First-principles data

| compound | space group | system | method | remark | result |
|---|---|---|---|---|---|
| 4H-SiC | P63mc | vacancy of Si next to interstitial F, 4H polytype, charge 0, spin 3/2, on the hexagonal site of Si, about Cs symmetry | HSE06 | a state with opposed spins is lower; not HSE06's ground state | integrated spin density summed over all C sites 2.69 electrons; integrated spin density summed over all F sites 0.13 electrons; integrated spin density summed over all Si sites 0.18 electrons |
| gas-phase dissociative electron attachment e⁻ + 4-MeOC6H4NH2 → C7H7O (SMILES COc1cc[c]cc1) + NH2⁻ | - | parent molecule: 4-methoxyaniline | B2GP-PLYP-D3(BJ)//ωB97X-D3(BJ) | not checked against measurements | thermodynamic energy threshold E_thr at 0 K 3.77 eV |
| organosilicate glass (SiCOH) with CH3/Si = 1 (Si₂₂C₂₂O₃₃H₆₆ model) | - | reaction Si-CH3 + HCl → Si-Cl + CH4 of one molecule with one Si-CH3 bond, at one 1.84 Å bond picked as typical, with the attacked Si bonded to 3 O and 1 C, and the leaving C to 3 H and 1 Si at angles of 110°, 111° and 112° to the bond | transition-state theory on r2SCAN+rVV10 | not checked against measurements; the glass is a bond-switching model; no tunnelling or back reaction | log10 of the pre-exponential factor in s⁻¹ at 25 °C, including the zero-point contribution 11.5; log₁₀ k (k in s⁻¹, from the reactant complex, 400 °C) -3.6; reaction rate per bond at 400 °C in equilibrium with a gas reservoir at 1 bar (log10 of the value in s⁻¹) -7.1; log10 of the pre-exponential factor in s⁻¹ at 400 °C, including the zero-point contribution 11.8; log₁₀ k (k in s⁻¹, from the reactant complex, 900 °C) 3.0; reaction rate per bond at 900 °C in equilibrium with a gas reservoir at 1 bar (log10 of the value in s⁻¹) -1.6 |
| gaseous MoEt⁻ | - | quintet, anion of: ethylmolybdenum | ωB97X-D3(BJ) | - | ZPE correction 1.703 eV; smallest harmonic wavenumber 166 cm-1; highest vibrational frequency in the harmonic approximation 3088 cm-1 |
| fluorinated In₂O₃(111) surface of the bixbyite phase at a F coverage of 3.4 nm⁻² | - | reaction In* + 3 F* + 2 Hhfac(g) → In vacancy + InF(hfac)2(g) + 2 HF(g) at a top In atom (originally bonded to 3 O and 3 F), 1.78 nm² cell | RPBE//r2SCAN+rVV10 | r2SCAN+rVV10 missed its lab check on which materials etch | overall ΔE per removed atom 3.20 eV |
| amorphous In-Ga-Zn oxide (In:Ga:Zn = 5:1:3) | - | O vacancy (charge +1; the missing O was bonded to 3 In and 1 Zn; nearest metals In at 1.9 Å, In at 2.1 Å, In at 2.7 Å, Zn at 2.7 Å and In at 3.6 Å) | HSE06 | not checked against measurements; a learned potential made the glass; it may ionize in a larger cell | excess energy over the mean of the next higher and next lower charge states (positive means never the ground state) 0.93 eV |
| amorphous InGaZnO₄ generated with a cooling rate of 270 K/ps | - | O atom (neighbours Zn at 1.88 Å (which has 4 O), Zn at 1.96 Å (4 O), Zn at 2.00 Å (3 O), Zn at 2.02 Å (4 O); 3.57 Å from the defect) at an O vacancy holding one H (charge -1; as H on metal; the missing O was bonded to 1 In, 1 Ga and 2 Zn; nearest metals Zn at 1.7 Å, Zn at 1.8 Å, Ga at 1.8 Å, In at 2.6 Å and Zn at 3.3 Å) | r2SCAN | not checked against measurements; a learned potential made the glass; it may ionize in a larger cell; metals trap two of the electrons, and in HSE06 such forms are almost never as stable as charge +1; without the cell's charged background, about 0.2 eV higher per unit of positive charge; with the core hole its sign may differ | initial-state O 1s core-level binding energy shift relative to the O average in the defect-free film -0.13 eV; ΔE_B(O 1s, initial state) with respect to the same site in the defect-free cell -0.58 eV |
| process GeHBr₃(g) + e⁻ → GeHBr₂(g) + Br⁺(g) + 2e⁻ | - | - | CCSD(T)//ωB97X-D3(BJ) | not checked against measurements | thermodynamic energy threshold E_thr at 0 K 14.96 eV |
| gas-phase dissociative ionization e⁻ + IrCp(CO)(PH3) → Ir(CO)(PH3) + Cp⁺ + 2 e⁻ | - | - | ωB97M-V//ωB97X-D3(BJ) | not checked against measurements | thermodynamic energy threshold E_thr at 0 K 12.14 eV |
| adsorbate-free Mo (110) facet | - | surface Mo atom (bonded to 10 Mo, and to Cl of the adsorbate; level with the adsorbate-free surface's top heavy atom; one of 7 alike) beside reacted Si(nPr)Cl3 (split into C3H7Si (on Mo) and 3 × Cl (on Mo)), coverage 0.89 per nm² | r2SCAN+rVV10 | other products may be lower | minimum bond distance r_min(Mo–Mo) 2.63 angstrom; length of the longest molybdenum–molybdenum bond 3.18 angstrom; Mo–Cl(ads) bond length 2.59 angstrom |
| (001)-oriented Si with an otherwise Cl-saturated 2×1 surface reconstruction | - | reaction SiF4(g) → SiF3* + F* (dissociative adsorption) at the two atoms of one dimer (bare Si and bare Si), 2.36 nm² cell | r2SCAN+rVV10 | so low a frequency is only rough | saddle-point imaginary-mode frequency (lower bound) 108 cm-1 |
| Ru(0001) slab with an ordered (2×2) overlayer of O adatoms in threefold hcp positions (¼ monolayer) | - | surface O atom (bonded to 2 Ru, and to Si of the adsorbate; 0.5 Å above the adsorbate-free surface's top heavy atom) beside reacted SiMe2Cl2 (split into C2H6ClSi (on O and Ru) and Cl (on Ru)), coverage 0.99 per nm² | r2SCAN on r2SCAN+rVV10 geometries | other products may be lower | initial-state Bader charge of O (no core hole) -1.37 e; final-state Bader charge of O, including the core-hole charge -0.88 e |